Simulation summary

Calculations on a (110)-oriented L10 PdPt surface (thickness t = 13.6 Å) with rev-vdW-DF2 (remark: doubtful: it includes the strain energy of another functional's geometry) yield a surface energy per unit area of 2.1 J/m².